DFT results

According to r2SCAN meta-GGA, CaFe₂O₆ (P3̄1m, no. 162) has a formation energy of -1.78 eV atom⁻¹.